Simulation summary

HSE06 predicts that CaSn3O4 (P-62c) has a calculated smallest valence-to-conduction band gap at the same k-point of 2.106 eV.
mBJ gives the magnesium vanadium oxide MgVO2 (C2/m) (+2% uniaxial strain along [100]) a maximum site-projected spin moment of 2.616 μ_B.
rigid-ion Morse (force field) predicts that the strontium titanium tin oxide Sr3TiSn2O9 (P-3m1) has a G_VRH of 92.36 GPa, a Young's modulus (Voigt–Reuss–Hill average) of 232.2 GPa, a stiffness matrix element C11 of 285.9 GPa, a stiffness matrix element C12 of 98.86 GPa, a stiffness matrix element C13 of 93.24 GPa and a stiffness matrix element C33 of 291.6 GPa.
vdW-DF-cx gives the zirconium palladium nitride Zr2PdN (P63/mmc) (remark: doubtful: it includes the strain energy of another functional's geometry) an E_f of -1.30 eV/atom.
PET-OMat-S (machine-learned potential) gives the yttrium molybdenum oxide Y2MoO6 (I-42m) a bulk modulus K of 120 GPa.
PET-MAD-S 1.6 (machine-learned potential) gives the calcium magnesium sulfide Ca2MgS3 (P-3m1) a stiffness matrix element C44 of 47.33 GPa, a ν_VRH of 0.239, a longitudinal acoustic velocity (polycrystalline average) of 6.834 km s⁻¹, a polycrystalline transverse sound velocity of 4.004 km s⁻¹ and a θD from the mean sound velocity of 477.4 K.
AM05 gives the potassium sodium gold phosphide KNa2Au3P2 (R-3m) a hole effective mass mh* harmonically averaged over directions of 0.262 m₀.
HSE06 gives the potassium silver hydride KAgH3 (I4/mmm) a mean atomic volume of 14.6 A^3/atom.
MACE-MPA-0 (machine-learned potential) predicts that Al2NiIr2FeTi2 (P-4m2) has a stiffness matrix element C44 of 110.0 GPa, a ν_VRH of 0.343, a longitudinal acoustic velocity (polycrystalline average) of 5.462 km s⁻¹, a polycrystalline transverse sound velocity of 2.669 km s⁻¹ and a θD from the mean sound velocity of 373.7 K.
HSE06 predicts that the titanium niobium tantalum carbide TiNbTa4C6 (C2/m) has a longitudinal acoustic velocity (polycrystalline average) of 7.385 km s⁻¹, a polycrystalline transverse sound velocity of 4.452 km s⁻¹ and a θD from the mean sound velocity of 662.0 K.
PET-OMat-S (machine-learned potential) predicts that LaCu3Ge (Cm) has a mean atomic volume of 17.8 A^3/atom.
r²SCAN predicts that intermetallic AgAu5Cd2 (I4/mmm) (remark: without LO-TO splitting) has a maximum zone-center phonon frequency (no LO-TO splitting) of 150 cm-1.
MN15-L predicts that the silver vanadium telluride Ag3VTe4 (P-43m) has a hole effective mass mh* harmonically averaged over directions of 0.453 m₀.
HSE06 gives intermetallic Ca2CdNi2 (Immm) an E_f of -0.16 eV/atom.
SevenNet-l3i5 (machine-learned potential) predicts that intermetallic MgAuIn (F-43m) (remark: without LO-TO splitting) has a maximum zone-center phonon frequency (no LO-TO splitting) of 178 cm-1.
PBEsol predicts that Cd3S2Te (I-4m2) has an E_f of -0.51 eV/atom.
HSE03 predicts that Ti2AgNiAl2 (P-6m2) has a calculated bandgap of 0.00 eV.
PBEsol gives MgSb2O6 (P-31m) a bulk modulus K of 120 GPa.
r2SCAN+rVV10 gives intermetallic Ti2V2NiZn (I-4m2) an E_f of -0.08 eV/atom.
PET-OMAD-S (machine-learned potential) predicts that AlGa2AsSe3 (Cm) has a bulk modulus K of 38 GPa.
WC predicts that ordered Mg0.5Zn0.5I (P63/mmc) has a hole effective mass mh* harmonically averaged over directions of 1.126 m₀.
mBJ predicts that ordered Mg0.5Zn0.5Se (P-4m2) has a calculated smallest valence-to-conduction band gap at the same k-point of 3.248 eV.
HISS predicts that BaSrHf2O6 (Imm2) (remark: without LO-TO splitting) has a maximum zone-center phonon frequency (no LO-TO splitting) of 845 cm-1.
PBEsol gives the cadmium mercury selenide Cd2HgSe3 (Cc) (-0.75% biaxial strain in the (001) plane) a mean atomic volume of 28.1 A^3/atom.